Computed values

Task: estimate the r2SCAN+rVV10 result for TaTi2Te6 [#12].
Answer: elastic stiffness constant C44 26.9 GPa, elastic stiffness constant C55 18.6 GPa, elastic stiffness constant C66 23.6 GPa, elastic stiffness constant C15 3.9 GPa, elastic stiffness constant C25 6.8 GPa and elastic stiffness constant C35 14.6 GPa

Q: What does r2SCAN+U give for Fe2CrO5 [C2/c]?
A: The elastic stiffness constant C44 is 91.7 GPa, the elastic stiffness constant C55 is 92.1 GPa, the elastic stiffness constant C66 is 82.0 GPa, the elastic stiffness constant C15 is 40.4 GPa, the elastic stiffness constant C25 is 9.6 GPa and the elastic stiffness constant C35 is -6.2 GPa.

Q: What does r2SCAN give for Sn2Au3Sr [#12]?
A: The elastic stiffness constant C11 is 109 GPa, the elastic stiffness constant C12 is 62.4 GPa, the elastic stiffness constant C13 is 50.2 GPa, the elastic stiffness constant C22 is 98.2 GPa, the elastic stiffness constant C23 is 48.7 GPa and the elastic stiffness constant C33 is 117 GPa.

Q: What does r2SCAN+rVV10 give for C16H18Cu3N2O18P4 [#2]?
A: The elastic stiffness constant C11 is 26.6 GPa, the elastic stiffness constant C12 is 27.7 GPa, the elastic stiffness constant C13 is 28.2 GPa, the elastic stiffness constant C22 is 72.9 GPa, the elastic stiffness constant C23 is 27.6 GPa and the elastic stiffness constant C33 is 61.8 GPa.

Q: What does r2SCAN give for Cr2ThSi2 [#139]?
A: The elastic stiffness constant C11 is 206 GPa, the elastic stiffness constant C12 is 73.7 GPa, the elastic stiffness constant C13 is 71.6 GPa, the elastic stiffness constant C33 is 200 GPa, the elastic stiffness constant C44 is 90.1 GPa and the elastic stiffness constant C66 is 82.7 GPa.

Q: What does r2SCAN give for Co3NbTi4 [#47]?
A: The elastic stiffness constant C44 is 63.8 GPa, the elastic stiffness constant C55 is 72.1 GPa and the elastic stiffness constant C66 is 66.8 GPa.

Task: estimate the r2SCAN result for PtMo3Ta4 [#47].
Answer: elastic stiffness constant C11 401 GPa, elastic stiffness constant C12 169 GPa, elastic stiffness constant C13 170 GPa, elastic stiffness constant C22 371 GPa, elastic stiffness constant C23 199 GPa and elastic stiffness constant C33 372 GPa

Q: What does r2SCAN+rVV10 give for C4H12CuN10O2 [#14]?
A: The elastic stiffness constant C44 is 15.2 GPa, the elastic stiffness constant C55 is 10.5 GPa, the elastic stiffness constant C66 is 11.3 GPa, the elastic stiffness constant C15 is -3.2 GPa, the elastic stiffness constant C25 is -7.9 GPa and the elastic stiffness constant C35 is -2.0 GPa.